[rev-vdW-DF2//r2SCAN+rVV10] hydroxylated rutile SnO2(110) at terminal and bridging OH coverages of 4.7 and 4.7 per nm², reaction O-H* + SnMe(NMe2)3 → O-Sn(NMe2)3* + CH4 (first ligand exchange), A = 1.29 nm² per surface cell (remark: r2SCAN+rVV10 missed its lab check on barriers; a barrierless path may exist; a lower path may exist; sensitive to the slab's thickness): energy of the transition state above the separated reactants = 0.48 eV
[r2SCAN on r2SCAN+rVV10 geometries] amorphous-phase ZnSnO3, reaction Zn-O + H2 → Zn-H + H-O of one molecule with one Zn-O bond, attack at the Zn of one ZnO4 unit, on a typical 1.99 Å bond whose leaving O is shared by 4 Zn at 90°, 109° and 113° to it (remark: barely checked against measurements; a learned potential made the glass; other bonds change too; probably about 0.2 eV too low, to judge by coupled cluster on molecules; the search is unsure in glasses with a metal; reducing the cations instead may be far more favourable; a higher saddle may lie on the way): energy of the transition state with respect to the separated reactants (free molecule and glass) = 1.83 eV
[r2SCAN on r2SCAN+rVV10 geometries] amorphous-phase GeSe2, reaction Ge-Se + HCl → Ge-Cl + H-Se of one molecule with one Ge-Se bond, attack at the Ge of one GeSe4 unit, 2.36 Å bond taken as typical, leaving Se shared by 2 Ge with a bridging angle of 102° (remark: barely checked against measurements; a learned potential made the glass; probably about 0.2 eV too low, to judge by coupled cluster on molecules): energy of the transition state with respect to the separated reactants (free molecule and glass) = 1.38 eV, energy barrier relative to the most stable pre-reaction complex at the bond = 0.67 eV
[rev-vdW-DF2 on r2SCAN+rVV10 geometries] amorphous-phase WO3, reaction W-O + H2O → W-OH + H-O of one molecule with one W-O bond, one site chosen for a low-lying TS, d(W–O) = 1.76 Å, ∠W–O–W = 126°, 5 O on the attacked W, 2 W on the leaving O (remark: barely checked against measurements; a learned potential made the glass; other bonds change too; its cells are open ones, with large voids; probably about 0.2 eV too low, to judge by coupled cluster on molecules; the search is unsure in glasses with a metal): energy of the transition state with respect to the separated reactants (free molecule and glass) = -0.32 eV, energy barrier relative to the most stable pre-reaction complex at the bond = 0.39 eV
[rev-vdW-DF2 on r2SCAN+rVV10 geometries] a-Si:H (10% H, H12Si108 cell), reaction Si-H + H2S → Si-SH + H2 of one molecule with one Si-H bond, minimum encountered when sampling such bonds (remark: barely checked against measurements; a learned potential made the glass; some cells of the glass have a lower form; probably about 0.2 eV too low, to judge by coupled cluster on molecules; a higher saddle may lie on the way; the gap nearly closes, so one determinant may be unreliable): energy of the transition state with respect to the separated reactants (free molecule and glass) = 0.35 eV
[HSE06-D3(BJ)//r2SCAN+rVV10] Si(111):H (1 H per top Si), etch step (*Si)3SiH + Br(g) → (*Si)3Si• + HBr(g) (Br• taking H), simulation cell of 1.15 nm² (remark: this method missed its lab check on barriers; a barrierless path may exist; semilocal DFT tends to lower or remove radicals' barriers; the saddle may be that of another motion; without the halogen atom's spin-orbit coupling): ΔETS vs. isolated reactants = -0.82 eV
[PBE0-D3(BJ) on r2SCAN+rVV10 geometries] amorphous-phase TeO2, reaction Te-O + H2O → Te-OH + H-O of one molecule with one Te-O bond, attack at the Te of one TeO4 unit, 1.86 Å bond taken as typical, leaving O shared by 2 Te with a bridging angle of 156° (remark: barely checked against measurements; a learned potential made the glass; other bonds change too; probably about 0.2 eV too low, to judge by coupled cluster on molecules): energy of the transition state with respect to the separated reactants (free molecule and glass) = 1.31 eV, energy barrier relative to the most stable pre-reaction complex at the bond = 1.72 eV
[r2SCAN+rVV10] amorphous-phase Si2N2O, reaction Si-O + CH3OH → Si-OCH3 + H-O of one molecule with one Si-O bond, attack on Si bonded to 1 O and 3 N, cleaving one typical 1.64 Å bond to O that bridges 2 Si at 114° (remark: barely checked against measurements; a learned potential made the glass; probably about 0.2 eV too low, to judge by coupled cluster on molecules; the attacked bond doesn't fully break; a higher saddle may lie on the way): energy of the transition state with respect to the separated reactants (free molecule and glass) = 3.27 eV